Calculated properties

3R-WSe2 by GFN1-xTB (tight binding) (remark: doubtful: it relaxed to a cell whose proportions differ from the given one's by over 8%) → energy relative to the 2H phase -0.670 meV/atom